Computed values

YRbF$_{4}$ (space group R$\bar{3}$m) / DFT (LDA) / E$_{form}$ -4.09 eV per atom
WS$_{2}$ (tungsten disulfide), two-dimensional (2D) nanosheet / PW91 (remark: doubtful: it includes the strain energy of another functional's geometry) / E$_{form}$ -0.84 eV per atom
ordered W$_{0.5}$Mo$_{0.5}$PSb$_{0.5}$As$_{0.5}$ (space group Pm), superlattice with a 2 + 2 repeat / DFT (r2SCAN) / mean As–neighbor distance (4 nearest neighbors) 2.561 Å / mean Sb–neighbor distance (4 nearest neighbors) 2.695 Å
SnCsCl$_{2}$Br perovskite (space group P4/mmm) / MS2 / E$_{form}$ -1.44 eV per atom
TaVCN (space group Pmm2), 2 + 2 superlattice / revTPSS (remark: doubtful: it includes the strain energy of another functional's geometry) / E$_{form}$ -0.72 eV per atom
SnSSe, sheet, two layers, turned 180°, Se over S / r2SCAN+D3(BJ) / lattice constant a 3.736 Å / average nearest-neighbor distance 2.626 Å / vertical distance between the top and bottom atoms 9.903 Å / spacing d between monolayer centers in the bilayer 6.859 Å
TaSnC2 (space group P63mc) / PET-MAD-S 1.6 (machine-learned potential) / compression modulus 172 GPa
ordered MoS$_{0.5}$Se$_{0.5}$Te (space group P3m1) / DFT-PBE (remark: doubtful: it includes the strain energy of another functional's geometry) / E$_{form}$ -0.45 eV per atom
GaSe (gallium selenide), two-dimensional (2D) nanosheet / PBEsol+D3(BJ) / IP 5.88 eV
HfZrV2Re2 (space group Imm2), 1 + 1 superlattice / MS2 / DOS within ~0.4 eV of E$_{F}$ 0.610 states/eV per atom
ordered TiTa$_{0.5}$Nb$_{0.5}$Ru$_{2}$ (space group P4/mmm) / DFT (r2SCAN) / lattice constant a 4.405 Å / unit-cell parameter c 6.244 Å / mass per unit volume 10.61 g/cm³ / average nearest-neighbor distance 2.696 Å / mean Ru–neighbor distance (8 nearest neighbors) 2.699 Å
Bi$_{2}$Te$_{3}$ (bismuth telluride), two-dimensional (2D) nanosheet, bilayer, one layer rotated by 180°, Te over deeper-lying Te / PBE+D3(BJ) (remark: doubtful) / electron affinity χ 4.30 eV